LiYb2Cl5 (C2/c, no. 15) | r2SCAN+rVV10 | shear modulus of elasticity 20 GPa | elastic modulus (E) 52 GPa
Tm6CoBi2 (P-62m, no. 189) | r2SCAN | shear modulus of elasticity 34 GPa | elastic modulus (E) 87 GPa
Hf3Se2 (P6_3/mmc, no. 194) | r2SCAN+D4 | shear modulus of elasticity 79 GPa | elastic modulus (E) 197 GPa
MnFe3Si8 (P4/mmm, no. 123) | r2SCAN | shear modulus of elasticity 124 GPa | elastic modulus (E) 307 GPa
BaPdIn2Sn (I4mm) | r2SCAN | shear modulus of elasticity 25 GPa | elastic modulus (E) 65 GPa
Nb3Se3S (P6_3/m, no. 176) | r2SCAN | shear modulus of elasticity 51 GPa | elastic modulus (E) 128 GPa
Mn4FeSi3 (P-31m) | r2SCAN | shear modulus of elasticity 89 GPa | elastic modulus (E) 221 GPa
Zn4TeSe3 (I-42m) | r2SCAN | shear modulus of elasticity 29 GPa | elastic modulus (E) 74 GPa